rev-vdW-DF2//r2SCAN+rVV10 predicts that the reaction Cl* + H* → HCl(g) (recombinative desorption) at neighbouring atoms of two dimers in one row (Ge-Cl and Ge-H) on otherwise H-covered Ge(001)-2×1, with one Sn atom as the first atom's partner in its dimer (2.56 nm² cell) (remark: not checked against measurements) has an energy of reaction to the separated products of 1.85 eV.

optB88-vdW//r2SCAN+rVV10 gives the reaction SiMe2(nOct)(NMe2) → SiMe2(nOct)* + NMe2* (SiMe2(nOct)(NMe2) = (dimethylamino)dimethyl(octyl)silane) on clean (110) surface of tungsten (1.48 nm² supercell) (remark: not checked against measurements) a reaction energy with the products still adsorbed and the surface annealed, referenced to the separated reactants of -2.91 eV.

rev-vdW-DF2 predicts that the fragmentation of adsorbed SiICH3 into CH3 and SiI adspecies on Si-terminated t-MoSi2(112) (remark: not checked against measurements; the surface itself rearranges) has a ΔE of reaction with adsorbates at infinite separation of -0.16 eV.

optB88-vdW//rev-vdW-DF2 gives the reaction Si(CH3)2(OC(CF3)(CHC(CF3)(O)))* → hfac* + Si(CH3)2* on Ir(111) (hfac: hexafluoroacetylacetonate) (remark: not checked against measurements) a ΔE of reaction with adsorbates at infinite separation of 0.41 eV.